We ran PBEsol on HSE06 geometries on Nb incorporated on the Hf sublattice neighboring Sc incorporated on the Hf sublattice (Nb<sub>Hf</sub>–Sc<sub>Hf</sub>) in m-hafnia (charge state -1, total spin 1/2, approximate point group C1) and found that its integrated spin density summed over all Hf sites is 0.07 electrons, its integrated spin density summed over all Nb sites is 0.69 electrons, its integrated spin density summed over all O sites is 0.23 electrons and its integrated spin density summed over all Sc sites is 0.01 electrons.
We ran HSE on Si on Hf's site next to Y on Hf's site in HfSiO4 in I41/amd (charge 0, spin 1/2, about Cs symmetry) (remark: a lower, rearranged state exists) and found that its integrated spin density summed over all Hf sites is 0.00 electrons, its integrated spin density summed over all O sites is 1.01 electrons, its integrated spin density summed over all Si sites is -0.01 electrons and its integrated spin density summed over all Y sites is -0.01 electrons.